First-principles data

According to r²SCAN+U, Co3O2(BO3) in P2/m has a density ρ of 5.37 g cm⁻³ and a decomposition energy (negative if stable) of 28 meV/atom.

At the GGA-PBE level, V-phase AlSc₂Si₂ shows a density ρ of 3.29 g cm⁻³, a decomposition energy (negative if stable) of -22 meV/atom, an energy of cohesion of 4.87 eV/atom and a D(E_F) of 0.33 per eV per atom.